Simulation summary

HISS run on a Si dangling bond (backed by three C) near the interface of SiO2 on the polar faces of 4H-SiC (model 2), 0.8 Å into the 4H-SiC from interface 1, the Si face, (0001), of 4H-SiC against SiO2 (remark: one site in one model; shallow levels aren't counted) finished: equilibrium charge state for EF = E_VBM of 4H-SiC = 1 e, stable charge state for EF at the 4H-SiC conduction band minimum = -1 e